MACE-MPA-0 (machine-learned potential) gives Zr₂Ti₃C₂N₃ (space group C2/m) a bulk modulus of 244 GPa.

MACE-MPA-0 (machine-learned potential) predicts that ordered InSb₀.₂₅P₀.₇₅ (space group P-43m) has a bulk modulus of 59 GPa.

MACE-MPA-0+D3(BJ) (machine-learned potential) gives Zn₄CdSe₄Te (space group Imm2) a bulk modulus of 57 GPa.

PBEsol predicts that Co₂NbMg (space group Fm-3m) has a bulk modulus of 172 GPa.

LDA gives InZn₃Co₈Mn₄ (space group Pm-3m) a bulk modulus of 229 GPa.

PET-OMat-S (machine-learned potential) gives Mo₂NiCrB₂ (space group Pnc2) a bulk modulus of 258 GPa.

PBEsol predicts that NiCo₂Ru (space group P-6m2) has a bulk modulus of 254 GPa.

PET-OMat-S (machine-learned potential) gives NiFeHf₆ (space group I4/mmm) a bulk modulus of 117 GPa.

PBEsol gives TaHfVC₃ (space group I4mm) a bulk modulus of 293 GPa.

PBEsol predicts that Bi₄Rh (space group P4/nbm) has a bulk modulus of 70 GPa.

PBEsol predicts that Mg8AuAl2 (space group Immm) has a bulk modulus of 48 GPa.

MACE-MPA-0 (machine-learned potential) gives GaAlCaB₂O₇ (space group R3c) a bulk modulus of 98 GPa.